Within HSE06, a slab model of the (010) surface of Ir<sub>2</sub>MnTe<sub>6</sub> (film thickness ~8 Å, plane indexed on the ordered lattice) (remark: doubtful) is found to have a work function Φ of 4.90 eV.
Within HISS, a slab model of the (11-20) surface of LaAuAs (thickness t ≈ 9 Å (ordered-cell indices), Ni substitution at the outermost Au sites) (remark: doubtful: this k-mesh is coarse for a metal) is found to have a work function Φ of 3.05 eV.
Within HSE06, the (111) surface of IrRh<sub>3</sub> (Pm-3m) (film thickness 8.8 Å) is found to have a work function Φ of 5.17 eV.
The (10-10) surface of TaCrN (P31m) (film thickness 13.1 Å) was studied in r²SCAN+rVV10 (remark: doubtful: the run may have ended in a false, metastable or unconverged electronic or spin state), where its work function Φ equals 3.94 eV.
An isolated sheet of ZrSnTeS<sub>3</sub> was studied in HSE06 (remark: doubtful), where its work function Φ equals 5.66 eV.
A (111) film of PdIn2 (about 7 Å thick, with Cd for the outermost In) was studied in HSE06 (remark: doubtful), where its work function Φ equals 3.74 eV.
The (101) surface of V2MoRu3 (P4/mmm) (11.1 Å film) was studied in PBEsol, where its work function Φ equals 4.01 eV.
Within SOGGA, a slab model of the (100) surface of MgAgCu<sub>2</sub> (film thickness ca. 10 Å, Miller indices {110} in the underlying tetragonal lattice, Au substitution at the outermost Ag positions) is found to have a work function Φ of 4.06 eV.
Within HSE12+SOC, a slab model of the (0001) surface of MgAg<sub>3</sub>In<sub>3</sub> (thickness t ≈ 11 Å (ordered-cell indices), Sn substitution at the outermost In sites) (remark: doubtful: this k-mesh is coarse for a metal) is found to have a work function Φ of 4.68 eV.
The (100) surface of BaScAu (P4/nmm) (film thickness 9.6 Å) was studied in HSE06, where its work function Φ equals 2.41 eV.
The (100) surface of Pt<sub>7</sub>Ga<sub>2</sub>Sn (I4/mmm) (film thickness 8.1 Å) was studied in PBEsol, where its work function Φ equals 5.03 eV.
The (0001) surface of Au2Sb (P63/mmc) (12.8 Å film) was studied in TM, where its work function Φ equals 4.61 eV.
The (100) surface of Ba<sub>2</sub>ScO<sub>4</sub> (I4/mmm) (film thickness 10.3 Å) was studied in PBEsol, where its work function Φ equals 4.46 eV.
The (010) surface of Ti<sub>6</sub>CoCu<sub>5</sub> (Cmm2) (film thickness 19.4 Å) was studied in r²SCAN, where its work function Φ equals 4.30 eV.
Within PBEsol, an isolated sheet of WSeTe is found to have a work function Φ of 4.55 eV.
Within PBEsol, the (110) surface of Ta4NbMo5 (P4/mmm) (9.0 Å film) is found to have a work function Φ of 4.63 eV.
The (001) surface of B1 PuSb (film thickness 9.2 Å) was studied in HSEsol, where its work function Φ equals 4.07 eV.
The (100) surface of NiAg<sub>2</sub>Zn<sub>5</sub> (I4/mmm) (film thickness 4.0 Å) was studied in GAM, where its work function Φ equals 3.88 eV.
The (010) surface of Ir<sub>5</sub>Pt (Cmmm) (film thickness 5.8 Å) was studied in PBEsol, where its work function Φ equals 5.63 eV.
Within r²SCAN+SOC, the (010) surface of LaIrAl (Pnma) (4.2 Å film) is found to have a work function Φ of 2.18 eV.
The (001) surface of Au<sub>2</sub>Al (Pnma) (film thickness 13.3 Å) was studied in LDA, where its work function Φ equals 4.95 eV.
Within PBEsol, the (10-10) surface of Zr2Ga (P63/mmc) (8.3 Å film) is found to have a work function Φ of 3.87 eV.
The (001) surface of La<sub>3</sub>Pt<sub>3</sub>P<sub>2</sub> (Cmcm) (film thickness 7.7 Å) was studied in rev-vdW-DF2, where its work function Φ equals 4.20 eV.
A slab model of the (101) surface of Mg<sub>2</sub>Y<sub>3</sub>Sc (~14 Å slab cut parallel to the {301} planes of the tetragonal parent structure) was studied in r²SCAN, where its work function Φ equals 3.29 eV.
Within HSE12s, the (110) surface of Heusler NbCo<sub>2</sub>Al (film thickness 6.3 Å) (remark: doubtful) is found to have a work function Φ of 4.56 eV.
The (10-10) surface of La<sub>3</sub>Rh<sub>2</sub>CuIn<sub>3</sub> (P-62m) (film thickness 6.5 Å) was studied in PBEsol, where its work function Φ equals 2.80 eV.
The (110) surface of Y<sub>2</sub>NiZn (Fm-3m) (film thickness 9.7 Å) was studied in LDA, where its work function Φ equals 2.75 eV.
The (001) surface of La<sub>3</sub>PSe<sub>2</sub> (Immm) (film thickness 19.2 Å) was studied in LDA, where its work function Φ equals 2.83 eV.
A (100) film of Ag4Zn5 (about 8 Å thick ({110} on the underlying cubic axes), with Cu for the outermost Ag) was studied in optPBE-vdW, where its work function Φ equals 4.31 eV.
Within PBEsol, the (11-20) surface of Ba<sub>2</sub>SrZn<sub>2</sub>Ga<sub>2</sub> (R-3m) (film thickness 6.7 Å) is found to have a work function Φ of 2.89 eV.
The (100) surface of Ni<sub>3</sub>Si (I4/mmm) (film thickness 7.0 Å) was studied in LDA, where its work function Φ equals 4.84 eV.
The (001) surface of TaSi (P2<sub>1</sub>3) (film thickness 10.0 Å) was studied in HSE06, where its work function Φ equals 4.06 eV.